Calculated properties

O vacancy in the vicinity of the a-InGaZnO4/a-SiO2 interface (model no. 2), 0.5 Å into the amorphous SiO2 from interface 2, total charge +2, reaction: H in the O vacancy + H on a nearby anion → the vacancy + H2
functional: HSE06 + transition-state theory with a kT/h prefactor
remark: one path at one site in one model; not checked against measurements
log10 k_r (s⁻¹, ZPE-corrected, T = 125 °C): 5.1
log10 k_r (s⁻¹, ZPE-corrected, T = 400 °C): 8.5

amorphous Al2O3/amorphous SiO2 heterostructure, Al atom (bonded to 1 H at 1.62 Å and 3 O at 1.71 to 1.81 Å; bonded to the added H; at the interface) at interstitial H (charge -1; 0.3 Å into the amorphous SiO2 from the interface) in a stack
functional: PBEsol ΔSCF on HSE06 geometries
remark: atoms' shifts narrowly missed their lab check; one small model of the interface; includes a wider rearrangement of the stack; atoms move off their sites; the frozen core made Al's shifts 12% off in test molecules
Al 2p chemical shift from the average binding energy in the bulk-like region of the amorphous Al2O3 in the absence of the defect: -0.92 eV
Al 2p ΔBE (initial-state part, ref. mean BE inside a-Al2O3 without the defect): -0.95 eV
final-state relaxation component of the aluminum 2p photoemission shift from the average line inside the amorphous Al2O3 before the defect is introduced: 0.03 eV

solution-phase equilibrium HPO4²⁻ + [Sr(H2O)9]²⁺ ⇌ [Sr(HPO4)(H2O)7]⁰ + 2 H2O (solvent: water), ligand, in any protonation state: phosphate
functional: LC-ωPBE-D3(BJ)/SMD//B3LYP-D4 with no outer waters
remark: the same calculation in ωB97M-V/SMD missed its lab check; the method's mean absolute error on like measurements is 8.8 log units
decadic logarithm of the complexation constant at 25 °C: 8.7

amorphous SiO2 with 1.4 free OH per nm², etch step (*O)3SiF + H2O(g) → (*O)2SiF(OH) + *OH (H2O breaking the Si-O back bond), at the Si that starts bonded to F at 1.58, O at 1.62, O at 1.64 and O at 1.66 Å, whose 1.66 Å bond breaks, 1.45 nm² cell
functional: r2SCAN+rVV10
remark: one patch of a glass that a learned potential made; one site of one small amorphous model; the surface is metastable, as it has a lower form
slab HOMO energy vs. vacuum before the reaction step: -8.06 eV
lowest unoccupied level of the slab relative to the vacuum level before reaction: -2.29 eV
dipole change Δμ per cell along the outward surface normal (TS minus starting surface): 0.15 e Å

the reaction SiF4* → SiF3* + F* on Mo(321)
functional: RPBE//rev-vdW-DF2
remark: the saddle is mainly another motion than the bond's breaking
transition-state energy referenced to the vapour-phase reactant: 0.40 eV

amorphous In-Ga-Zn oxide (In:Ga:Zn = 2:1:1), O atom (bonded to 3 In and 1 Zn; 2.96 Å from the defect) at interstitial H (charge -1; as H on metal; nearest metals Ga at 1.9 Å, In at 2.0 Å, Zn at 2.5 Å, In at 3.0 Å and In at 3.1 Å)
functional: LAK on r2SCAN geometries
remark: such values missed their lab check; a learned potential made the glass; usually not the lowest form at this charge
C_Q (e²qQ/h) of ¹⁷O: 1.65 MHz

gas-phase reaction MgCp(CF3) → MgCp + CF3
functional: a collision-limit estimate on CCSD(T)//PBE0-D3(BJ)
remark: not checked against measurements
log10 of the upper-bound first-order rate constant (s⁻¹) in the high-pressure limit at 200 °C: -14.5
log10 of the upper-bound first-order rate constant (s⁻¹) in the high-pressure limit at 300 °C: -8.9
log10 of the upper-bound first-order rate constant (s⁻¹) in the high-pressure limit at 400 °C: -4.9

Y,Ga-codoped polar orthorhombic (Pca2_1) ZrO2 with Y on 3.12% and Ga on 3.12% of the cation sites and compensating vacancies on 1.56% of the O sites, all stresses relaxed to zero, one SQS model Zr30YGaO63, homogeneous (not domain-wall) switching with polar and spacer layers swapped
functional: LDA
remark: not checked against measurements
ΔE_sw (switching barrier): 28.3 meV per formula unit
ΔE(reversed − initial), same dopant site occupancy: 15.6 meV per formula unit
spontaneous polarisation along c, taken as half the switched charge: 49.9 μC/cm²

hydroxylated wurtzite ZnO(0001) surface with 5.6 OH per nm² in bridge sites, C atom (in C6H6N; bonded to N and 2 C) of the adsorbed product of the step OH* + aniline → NHPh* + H2O, surface coverage 0.92 nm⁻²
functional: r2SCAN ΔSCF on r2SCAN+rVV10 geometries
remark: the slab has an unscreened polarization field; the slab's own field lowers the top's lines by roughly 0.2 eV against the substrate's; the product may have lower forms
E_B(C 1s) (adsorbate-free surface E_vac = 0, calibrated to one experimental line): 288.80 eV

an isolated pair of neutral Ne and Cu atoms, lowest electronic state found, relative to the separate atoms
functional: scalar-relativistic MP2
remark: not checked against measurements; less sure, as one determinant describes the pair poorly; far from CCSD(T), as second order isn't enough
E_int at R = 1.4 Å: 7.725 eV

interstitial H near the interface of orthorhombic Hf0.5Zr0.5O2(100) on amorphous SiO2, 2.7 Å into the amorphous SiO2 from interface 2, bonded to 1 O at charge +1, bonded to 1 Si + 1 Zr at charge -1
functional: HSE06
remark: one site in one model
net spin moment of the cell at charge +1: 0.00 μ_B
shortest bond distance from the H atom, to a neighbouring O, charge state +1: 0.964 Å
q_IAO(H), charge state +1: 0.41 e

gaseous V(OMe)2⁻, triplet, anion of: dimethoxovanadium
functional: PBE0-D3(BJ)//ωB97X-D3(BJ)
ΔE_el(triplet → quintet): 0.26 eV

monoclinic P21/c Hf0.5Zr0.5O2, stress-free, Hf16Zr16O64 SQS supercell, one configuration
functional: LDA
remark: not checked against measurements
relative energy with respect to the ferroelectric Pca2_1 phase: -44.2 meV per formula unit

Al + Co system (two neutral atoms in free space), best candidate found for the electronic ground state
functional: scalar-relativistic r2SCAN
splitting between the two lowest-energy electron configurations found (R = 0.5 Å): 0.19 eV
splitting between the two lowest-energy electron configurations found (R = 0.6 Å): 0.28 eV
splitting between the two lowest-energy electron configurations found (R = 0.7 Å): 0.16 eV
splitting between the two lowest-energy electron configurations found (R = 0.8 Å): 0.55 eV
splitting between the two lowest-energy electron configurations found (R = 0.9 Å): 0.67 eV
splitting between the two lowest-energy electron configurations found (R = 1 Å): 0.21 eV

gas-phase ion-pair formation e⁻ + SiH2(thf) → SiH(thf)⁺ + H⁻ + e⁻, thf: tetrahydrofuran
functional: ωB97M-V//ωB97X-D3(BJ)
remark: not checked against measurements
0 K thermochemical limit for the reaction: 8.09 eV

AlN (0001) face bearing NH3 on one in four first-layer Al atoms and NH2 on all the others, once Br has displaced 1.0 NH2/nm², reaction NH2(surface) + HBr(g) → Br(surface) + NH3(g), simulation cell with a 1.00 nm² cross-section parallel to the surface
functional: RPA@PBEsol//r2SCAN+rVV10
remark: not checked against measurements; the polar slab has an unscreened field
average reaction energy from zero to this coverage: -0.94 eV